Computed values

Compound, Space group, Case, Functional, Calculated VBM–CBM gap [eV], experiment
Heusler Co₂MnSi, -, -, OFR2, 0.0, "band gap = 0 eV (full-Heusler, metallic, no gap)"
TiRuBi₂O₆, No. 12, at a pressure of 12 GPa, WC, 0.0, -
TiHfS₂Se₂, No. 10, fixed HfZrS₂Se₂ cell, HSE06+D3(BJ), 1.0, -
Bi₂NiPdLa₂, No. 187, fixed La₂PdNiSb₂ cell, AM05, 0.0, -
Pt₅S, No. 12, -, HSE, 0.0, -
TiCu₂MgSe₄, No. 82, fixed MgCu₂TiS₄ cell, HSEsol, 1.9, -
PtNiO₄, No. 164, under uniaxial strain of -3% in the [0001] direction, HSE, 1.2, -
Cu₃Al₂Ni, No. 47, -, rMS-RPBEl, 0.0, -